Calculated properties

crystal, method, remark, result
C_B–H_ad complex in free-standing monolayer h-BN, DFT-HSE06, "such sites, shapes and spins missed their lab check", "total magnetic moment (spin only) in charge state +2 0.0 μB; minimum C–N distance for defect charge +2 1.33 Å; Bader (QTAIM) charge of the C atom, q = +2 1.50 e; minimum H–N distance for defect charge +2 1.03 Å; Bader (QTAIM) charge of the H atom, q = +2 0.46 e; total magnetic moment (spin only) in charge state +1 1 μB"
OH adsorbed on NiAl(110) exposing both Al and Ni atoms, r2SCAN+rVV10//rev-vdW-DF2, the same calculation in rev-vdW-DF2 missed its lab check, formation energy ΔE_f with respect to gaseous H2O and H2 -0.81 eV